WC gives ε-Fe (spins up-up-down) a density of states N(E) averaged over approximately EF ± 0.4 eV of 1.240 states/eV per atom and a largest local spin magnetic moment μ_spin of 0.194 μ_B. In experiments on Fe (γ, Fm-3m), the ordered moment is 0.7 μB (for Fe, neutron diffraction).

r2SCAN predicts that HfTa2W8 [C2/m] has a density of states N(E) averaged over approximately EF ± 0.4 eV of 0.502 states/eV per atom.

HSE12 predicts that TaV3Co4Ge4 [Cc] has a density of states N(E) averaged over approximately EF ± 0.4 eV of 0.221 states/eV per atom.

r2SCAN predicts that FePdPt2Ni4 [P-4m2, #115] has a density of states N(E) averaged over approximately EF ± 0.4 eV of 0.859 states/eV per atom, a degree of spin polarisation around EF of -66.66 % and a largest local spin magnetic moment μ_spin of 3.264 μ_B.